First-principles data

Crystal; System; Theory; Remark; Change in work function on coating (the step in the vacuum level, with no band bending) [eV]
bare anatase TiO2(101); ordered monolayer of the alcohol C12H26O (R-OH → RO* + H*, R = dodecyl, H* on a surface anion), 5.17 molecules per nm², 2 per cell; rev-vdW-DF2; "this kind of calculation missed its lab check; such changes were mostly too negative; protons moved, so the layer isn't quite the equation's product"; -1.82